DFT results

A neutral In vacancy (site 2 of 3) in Cu2In3Ga (P-4m2) (24-atom cell, from the pure elements) was studied in PBEsol (remark: doubtful), where its formation energy equals 1.25 eV.